Computed values

B3LYP-D4/C-PCM predicts that the first transition state in the aqueous cleavage of the Si-O bond of Si(OH)3-OPO(OH)2 (a cluster model of phosphosilicate glass) by water (helped by NH3) (3 further explicit waters, etchant at 1 mol/L, associative path; at this point: Si-O forms and H transfer) has a silicon–oxygen separation along the bond to the leaving group of 1.699 Å, an imaginary frequency magnitude of 693 cm⁻¹, an incipient Si–O bond length of 1.861 Å and an entering group–reaction centre–leaving group angle of 89 degrees. B3LYP-D4/C-PCM predicts that the first TS of acid hydrolysis of the Si–O bond of SiF3–OSiH3 (SiO2 cluster model) with H3O⁺ in aqueous solution (6 further explicit waters, etchant at 1 mol/L, associative path; at this point: Si-O forms) has a silicon–oxygen separation along the bond to the leaving group of 1.595 Å, an imaginary frequency magnitude of 157 cm⁻¹, an incipient Si–O bond length of 2.212 Å and an entering group–reaction centre–leaving group angle of 87 degrees. ωB97X-D3(BJ) gives the reactant complex of the gas-phase reaction Hf(CH3O)3Cp + cyclo[NHSiH2NHSiH2] → Hf(NHSiH2NHSiH2OCH3)(CH3O)2Cp (singlet; second reactant: a molecular model of a silazane ring of two Si; surface modeled: silicon nitride) a distance between the Si and O atoms that become bonded in the reaction of 1.92 Å and a Mayer bond order (MBO) of the Si–O bond created during the reaction of 0.48. B3LYP-D4/C-PCM gives Int2 of Si-O bond breaking in Si(OSiH3)2F-OSiH3 by HF/H3O⁺ in aqueous solution (cluster model of SiO2) (3 further explicit waters, etchant at 1 mol/L, its parts already together, associative path; at this point: adduct) a silicon–oxygen separation along the bond to the leaving group of 1.623 Å.